Computed values

Formula  Space group  Case  Theory  Remark  Result
Ru2Al3  I4/mmm  Be on Ru's site  optB86b-vdW on r2SCAN geometries  not checked against measurements  solution energy (against bulk Be and bulk Ru) 1.89 eV
bare silicon (001) surface with a 2×1 reconstruction  -  band of the Sn-H stretch of SnH bonded to three Si (one mode per cell) at the reacting site after the step AsH3(g) → AsH2* + H* (at the two atoms of one dimer (bare Si and bare Sn)), 2.4 nm² cell  DFT-PBEsol  the product may have lower forms  harmonic wavenumber 1821 cm-1